DFT results

HSE06 gives MnBiAsO5 in P-1 a computed lowest direct band-gap energy E_dir of 3.783 eV and a largest local magnetic moment (spin contribution) of 4.600 μB.
M06-SX gives CaMn2O5 in Pmmn (+3% [001] uniaxial strain) a computed lowest direct band-gap energy E_dir of 2.563 eV and a largest local magnetic moment (spin contribution) of 2.989 μB.
DD-PBE0 predicts that C2H3AgClN in P21/m has a computed lowest direct band-gap energy E_dir of 5.523 eV and a median energy of optical excitations of 11.16 eV.
evGW0@r2SCAN predicts that Si2PN3 in P21 has a computed lowest direct band-gap energy E_dir of 3.553 eV and a median energy of optical excitations of 7.704 eV.
DD-RSH-CAM gives AlNbF8 in Amm2 a computed lowest direct band-gap energy E_dir of 10.73 eV and a median energy of optical excitations of 18.21 eV.
GW (G0W0@PBE) predicts that HfSn4S4Se6 in P3m1 (-1% isotropic strain within the (0001) plane) has a computed lowest direct band-gap energy E_dir of 1.524 eV and a median energy of optical excitations of 5.449 eV.
PBEsol gives NaInCr2O8 in C2/m a computed lowest direct band-gap energy E_dir of 2.378 eV.
revTPSS predicts that InAl3As3P in Amm2 (shear strain of +3% between the [100] and [001] directions) has a computed lowest direct band-gap energy E_dir of 1.153 eV.
B1WC predicts that γ-selenious anhydride (shear strain of +1.8% between the [001] and [100] directions) has a computed lowest direct band-gap energy E_dir of 5.137 eV.
HSE06 gives Au2HfSSe2 in C2/m a computed lowest direct band-gap energy E_dir of 1.299 eV and a median energy of optical excitations of 4.637 eV.
GLLB-SC predicts that CuAuAl2Se4 in I-4 (external pressure of 4 GPa) has a computed lowest direct band-gap energy E_dir of 2.079 eV.
HSE06 predicts that In8AsP3Sb4 in C2 has a computed lowest direct band-gap energy E_dir of 0.593 eV.
r2SCAN0+SOC gives C6Br4O6Ru2 in C2/m (shear strain of +3.6% between the [100] and [010] directions) a computed lowest direct band-gap energy E_dir of 4.495 eV.
HSEsol gives ZnTl3AsSe4 in P1 (-1% biaxial strain in the (001) plane) a computed lowest direct band-gap energy E_dir of 0.649 eV.
PBE0 gives La3In3Se2S4 in P1 a computed lowest direct band-gap energy E_dir of 2.280 eV.
GLLB-SC gives PbIn2SnO6 in R-3 (at 3 GPa) a computed lowest direct band-gap energy E_dir of 3.459 eV.
MS2 predicts that MgY2SnO6 in P-6m2 (same cell size and shape as MgSc2SnO6) has a computed lowest direct band-gap energy E_dir of 1.217 eV.
rev-vdW-DF2 gives C48H20Cl4 in P-1 (external pressure of 2 GPa) a computed lowest direct band-gap energy E_dir of 2.029 eV.
HSE06 predicts that SnPb4S2Te3 in I4mm has a computed lowest direct band-gap energy E_dir of 0.433 eV.
MN12-SX gives perfluoromethane phase II (external pressure of 4 GPa) a computed lowest direct band-gap energy E_dir of 12.78 eV.
r2SCAN+D4 gives SiH3F (monofluorosilane) in P21/c (shear strain of +1.5% between the [001] and [010] directions) (remark: doubtful: the differences between the cells may be largely numerical noise or rounding) a computed lowest direct band-gap energy E_dir of 6.652 eV.
HSEsol gives FeBiTe in P21/c (on the lattice of FeSbTe) a computed lowest direct band-gap energy E_dir of 0.980 eV.
OFR2 predicts that AgNaIn2S4 in I-42m has a computed lowest direct band-gap energy E_dir of 1.060 eV.
LAK predicts that LaSn2BiO6 in R-3 (+1.5% uniaxial strain along [11-20], other dimensions held) has a computed lowest direct band-gap energy E_dir of 1.766 eV.